[hybrid DFT (HSE06)] NaLuTe2 (Fd-3m): theoretical VBM–CBM gap = 1.96 eV